| compound | case | functional | remark | result |
|---|---|---|---|---|
| 4H-SiC | v_Si–F_i complex, 4H polytype, charge -3, on the Si site with 4 C at 1.88 to 1.89 Å, atom: C with 1 F at 1.42 Å and 3 Si at 1.86 to 1.89 Å, 1.4 Å from the defect | HSE06 ΔSCF on r2SCAN geometries | such values missed their lab check | carbon 1s core-electron binding energy minus its value at the same site in the defect-free lattice 0.60 eV; C 1s core-level binding energy shift relative to the average over C sites in the perfect crystal 0.57 eV |
| non-crystalline HfO2 carrying 6.7 OH per nm² of surface | C atom (bonded to 3 H and Si; one of 3 alike) of intact adsorbed trimethyl(pyrrolidino)silane, 0.84 nm⁻² coverage | HSE06 ΔSCF on r2SCAN+rVV10 geometries | not checked against measurements; one small patch, and a learned potential made the glass | core-level C 1s binding-energy shift (relative to C bonded to 3 H and Si in gaseous SiMe3(NC4H8)) -0.48 eV |
| surface of dried amorphous SiO2, with exposed Si atoms under strain and 1.4 free OH per square nanometre | C atom (bonded to 2 H, N and C; one of 4 alike) of intact adsorbed SiH2(NEt2)2, 0.69 nm⁻² coverage | PBEsol ΔSCF on r2SCAN+rVV10 geometries | not checked against measurements; one small patch, and a learned potential made the glass; the surface is metastable, as it has a lower form; at best metastable, as a reacted form is lower | core-level C 1s binding-energy shift relative to C bonded to 2 H, N and C in gaseous SiH2(NEt2)2 0.86 eV |
| model 4 of the polar SiO2/4H-SiC interfaces | C atom (bonded to 1 C at 1.64 Å and 3 Si at 1.90 to 1.92 Å; 3.2 Å from the defect's centre; 1.3 Å into the 4H-SiC from the interface at the Si face (0001) of 4H-SiC) at a regular C-C bond with added 2 H (charge +2; 0.1 Å into the 4H-SiC from the interface at the Si face (0001) of 4H-SiC) in a stack | PBEsol ΔSCF on HSE06 geometries | atoms' shifts narrowly missed their lab check; one small model of the interface; a bond of the stack has broken; the named bond stays whole, and another breaks | C 1s binding energy shift with respect to the same atom without the defect 0.73 eV; initial-state part of the defect-induced C 1s BE shift (same atom, with vs. without the defect) 0.75 eV; ΔE_B^final(C 1s), screening term only, vs. the same atom without the defect -0.02 eV |
| Si0.5Ge0.5(100), with OH on each dimer's Si and H on its Ge, on alternate sides of the row | C atom (in CH3; bonded to 3 H, and to Si of the surface) of reacted AlMe3 (split into C2H7AlO (with OH from the slab, with no bond to the surface) and CH3 (on Si)), coverage 0.82 per nm² | PBEsol ΔSCF on r2SCAN+rVV10 geometries | not checked against measurements; one random arrangement of the alloy; other products may be lower | shift in C 1s binding energy from that of C bonded to 3 H and Al in gaseous trimethylaluminum (TMA) -0.99 eV |
| (0001)-oriented α-Al2O3 with its surface hydroxylated to 15.3 bridging OH per nm² | C atom (in a molecule with no bond to the surface; bonded to H, 2 C and Ru; C-C 1.41 to 1.42 Å, C-Ru 2.21 Å; one of 6 alike) of intact adsorbed (benzene)(1,3-cyclohexadiene)ruthenium, 0.73 nm⁻² coverage | HSE06 ΔSCF on r2SCAN+rVV10 geometries | not checked against measurements | core-level C 1s binding-energy shift (relative to C bonded to H, 2 C and Ru in gaseous Ru(C6H6)(chd), a mean over 6 such atoms) -0.92 eV |
| clean Ir(111) surface | C atom (in CO; bonded to O, and to 3 Ir of the surface) of the adsorbed product of the step CCTBA → CO* + C11H10Co2O5* (CCTBA dissociates at its Co-C bond), 0.98 nm⁻² coverage | r2SCAN ΔSCF on r2SCAN+rVV10 geometries | not checked against measurements; the product may have lower forms | core-level C 1s binding-energy shift (relative to C bonded to O and Co in gaseous CCTBA, a mean over 6 such atoms, after adding the adsorbate-free surface's work function) -2.22 eV; initial-state part of the C 1s shift (relative to C bonded to O and Co in gaseous CCTBA, a mean over 6 such atoms, after adding the adsorbate-free surface's work function) 0.58 eV; final-state (screening) part of the C 1s shift (relative to C bonded to O and Co in gaseous CCTBA, a mean over 6 such atoms, after adding the adsorbate-free surface's work function) -2.80 eV |
| clean (010) surface of β-Ga2O3 | C atom (bonded to O and 2 C) of intact adsorbed acetylacetone (enol), 0.73 nm⁻² coverage | HSE06 ΔSCF on r2SCAN+rVV10 geometries | not checked against measurements; the surface is metastable, as it has a lower form; at best metastable, as a reacted form is lower; a bond of the surface opens; less sure, as electrons probably drifted into a level that the hole pulls down | C 1s core-level shift relative to C bonded to O and 2 C in gas-phase Hacac (heavy-atom neighbors at 1.25, 1.43 and 1.50 Å) 0.12 eV |
| clean (-111)-oriented monoclinic ZrO2 surface | C atom (in C3H10NSi; bonded to 3 H and Si; one of 3 alike) of reacted SiMe3(NHSiMe3) (split into C3H9Si (on O) and C3H10NSi (on Zr)), 0.75 nm⁻² coverage | r2SCAN ΔSCF on r2SCAN+rVV10 geometries | not checked against measurements; other products may be lower | core-level C 1s binding-energy shift (relative to C bonded to 3 H and Si in gaseous SiMe3(NHSiMe3)) -0.47 eV; initial-state part of the C 1s shift (relative to C bonded to 3 H and Si in gaseous SiMe3(NHSiMe3)) 0.49 eV |
| clean (0001) surface of β-Si3N4 | C atom (bonded to 2 C and F) of intact adsorbed hexafluorobutadiene, 0.67 nm⁻² coverage | r2SCAN ΔSCF on r2SCAN+rVV10 geometries | not checked against measurements; the surface is metastable, as it has a lower form; at best metastable, as a reacted form is lower; less sure, as electrons probably drifted into a level that the hole pulls down | carbon 1s core-level binding-energy shift relative to carbon bonded to 2 carbon and F in gaseous C4F6 -0.61 eV; final-state (screening) part of the C 1s shift (relative to C bonded to 2 C and F in gaseous C4F6) -1.91 eV |
| clean W(110) surface | C atom (in CH3O; bonded to 3 H and O) of reacted Si(nPr)(OMe)3 (split into C5H13O2Si (on W) and CH3O (on W)), 0.67 nm⁻² coverage | r2SCAN ΔSCF on r2SCAN+rVV10 geometries | not checked against measurements; other products may be lower | core-level C 1s binding-energy shift (relative to C bonded to 3 H and O in gaseous Si(nPr)(OMe)3, a mean over 3 such atoms, after adding the adsorbate-free surface's work function) -1.27 eV; initial-state part of the C 1s shift (relative to C bonded to 3 H and O in gaseous Si(nPr)(OMe)3, a mean over 3 such atoms, after adding the adsorbate-free surface's work function) 1.18 eV; final-state (screening) part of the C 1s shift (relative to C bonded to 3 H and O in gaseous Si(nPr)(OMe)3, a mean over 3 such atoms, after adding the adsorbate-free surface's work function) -2.45 eV |
| clean Cu2O(111) | C atom (in C4H10AlO; bonded to 3 H and C) of reacted AlMe2(OiPr) (split into C4H10AlO (on Cu and O) and CH3 (on O)), 0.81 nm⁻² coverage | HSE06 ΔSCF on r2SCAN+rVV10 geometries | not checked against measurements; another termination may be more stable; the surface is metastable, as it has a lower form; includes a rearrangement of the slab; other products may be lower | carbon 1s core-electron binding energy shift (ΔCEBE) relative to C bonded to 3 H and one C in gaseous (CH3)2AlOCH(CH3)2 -0.11 eV |
| clean Cu(100) surface | C atom (bonded to 2 C and N, and to Cu of the surface) of intact adsorbed aniline, 0.99 nm⁻² coverage | RPBE ΔSCF on r2SCAN+rVV10 geometries | not checked against measurements | core-level C 1s binding-energy shift (relative to C bonded to N and 2 C in gaseous aniline, after adding the adsorbate-free surface's work function) -1.09 eV |
| AlN(0001), with three F for every four top Al atoms | C atom (in C2H5Zn; bonded to 2 H, C and Zn) of reacted ZnEt2 (split into C2H5Zn (on F) and C2H5 (on Al)), coverage 1.00 per nm² | HSE06 ΔSCF on r2SCAN+rVV10 geometries | not checked against measurements; the slab has an unscreened polarization field; other products may be lower | C 1s core-level shift vs. C bonded to 2 H, C and Zn in gas-phase ZnEt2 -0.61 eV |
| Ru(0001) with one hcp-bound O atom per four top-layer Ru atoms (2×2 periodicity) | C atom (bonded to 3 H and N; one of 8 alike) of intact adsorbed Zr(NMe2)4, 0.99 nm⁻² coverage | r2SCAN ΔSCF on r2SCAN+rVV10 geometries | not checked against measurements | core-level C 1s binding-energy shift (relative to C bonded to 3 H and N in gaseous Zr(NMe2)4, a mean over 8 such atoms, after adding the adsorbate-free surface's work function) -1.06 eV; initial-state part of the C 1s shift (relative to C bonded to 3 H and N in gaseous Zr(NMe2)4, a mean over 8 such atoms, after adding the adsorbate-free surface's work function) 1.11 eV; final-state (screening) part of the C 1s shift (relative to C bonded to 3 H and N in gaseous Zr(NMe2)4, a mean over 8 such atoms, after adding the adsorbate-free surface's work function) -2.17 eV |
| non-crystalline InGaZnO4 carrying 6.9 OH per nm² of surface | C atom (in C6H14O2Ti; bonded to H, O and 2 C; one of 2 alike) of the adsorbed product of the step O-H* + O-Ti(OiPr)3* → (O)2Ti(OiPr)2* + iPrOH (earlier: Ti(OiPr)4 binds at O-H and loses OiPr as iPrOH), 0.86 nm⁻² coverage | HSE06 ΔSCF on r2SCAN+rVV10 geometries | not checked against measurements; one small patch, and a learned potential made the glass; the surface is metastable, as it has a lower form; the product may have lower forms | core-level C 1s binding-energy shift (relative to C bonded to H, O and 2 C in gaseous Ti(OiPr)4) -0.44 eV |
| clean Rh(111) surface | C atom (in C5H5Ru; bonded to H, 2 C and Ru; one of 5 alike) of reacted RuCp2 (split into C5H5Ru (on Rh) and C5H5 (on Rh)), 1.01 nm⁻² coverage | RPBE ΔSCF on r2SCAN+rVV10 geometries | not checked against measurements; other products may be lower | C 1s core-level shift relative to C bonded to H, 2 C and Ru in gas-phase RuCp2 (adsorbate-free surface's work function added) -0.56 eV |
| clean (101)-oriented anatase-type TiO2 surface | C atom (bonded to 3 H and C) of intact adsorbed BuSH, 0.86 nm⁻² coverage | HSE06 ΔSCF on r2SCAN+rVV10 geometries | not checked against measurements | core-level C 1s binding-energy shift (relative to C bonded to 3 H and C in gaseous BuSH) -0.50 eV |
| clean TiN(100) | C atom (bonded to N and 4 Ti of the surface) of reacted CF (split into C (on N and Ti) and F (on Ti)), 0.86 nm⁻² coverage | RPBE ΔSCF on r2SCAN+rVV10 geometries | not checked against measurements; other products may be lower | C 1s BE shift from C with 4 bonded H neighbors in CH4 vapor (WF of the adsorbate-free surface added) -4.92 eV |
| Pt(111), with a quarter layer of O in fcc hollows (2×2) | C atom (in C5H4N; bonded to N and C, and to O of the surface) of reacted pyridine (split into C5H4N (on O and Pt) and H (on Pt)), coverage 0.94 per nm² | RPBE ΔSCF on r2SCAN+rVV10 geometries | not checked against measurements; other products may be lower | core-level C 1s binding-energy shift (relative to C bonded to H, N and C in gaseous pyridine, after adding the adsorbate-free surface's work function) 0.57 eV |
| clean RuAl(110) | C atom (bonded to H and 2 C, and to 2 Ru of the surface) of intact adsorbed CoCp2, 1.00 nm⁻² coverage | PBEsol ΔSCF on r2SCAN+rVV10 geometries | not checked against measurements; partly dissociated, with a bond stretched by over 18%; may be in another magnetic state; at best metastable, as a reacted form is lower | C 1s BE shift from C with 4 bonded H neighbors in CH4 vapor (WF of the adsorbate-free surface added) -1.14 eV |
| Si(100)-(2×1):F with F–Si–Si–F dimers | C atom (in C9H17HfN2; bonded to 3 H and N; one of 4 alike) of reacted HfCp(NMe2)3 (split into C9H17FHfN2 (with F from the slab, with no bond to the surface) and C2H6N (on Si)), 0.85 nm⁻² coverage | HSE06 ΔSCF on r2SCAN+rVV10 geometries | not checked against measurements; other products may be lower | ΔBE(C 1s) vs. C bonded to 3 H and 1 N in HfCp(NMe2)3(g) 0.45 eV |
| clean (010) face of orthorhombic NiSi (Pnma, shortest axis b) | C atom (bonded to 3 H and Al) of intact adsorbed AlMe2(OiPr), 0.44 nm⁻² coverage | RPBE ΔSCF on r2SCAN+rVV10 geometries | not checked against measurements; the thin slab distorts; the surface is metastable, as it has a lower form; at best metastable, as a reacted form is lower | core-level C 1s binding-energy shift (relative to C bonded to 3 H and Al in gaseous AlMe2(OiPr), 1.95 Å from its heavy neighbour, after adding the adsorbate-free surface's work function) -1.55 eV |